{"compound": "Ti2W4CN5", "space_group": "P3m1", "system": "neutral tungsten vacancy (V_W) (site 3 of 4), 48-atom host supercell", "method": "r2SCAN", "mean outward NN displacement Δr around the defect [Å]": 0.059, "displacement d_max of the most displaced host atom [Å]": 0.193}
{"compound": "La4Sn3", "space_group": "I-43d", "method": "HSE06", "remark": "doubtful: the average over energy may be far from the value at the Fermi level itself, and can even change the other way", "mean density of states in a window of roughly ±0.4 eV centred on EF [states/eV per atom]": 0.399}